Task: estimate the ωB97M-V/SMD//B3LYP-D4 with no outer waters result for [Hf(C2O4)2(OH)(H2O)2]⁻ in aqueous solution (pentagonal bipyramidal, singlet, ligand bound by 4 carboxyl O; ligand, in any protonation state: oxalate).
Answer: smallest Hf–O_carboxyl WBI 0.46, largest hafnium–carboxyl oxygen Wiberg bond order 0.48, WBI of the Hf–O(hydroxide) bond 0.95, minimum hafnium–water Wiberg bond index 0.32 and maximum Hf–OH₂ Wiberg bond index 0.36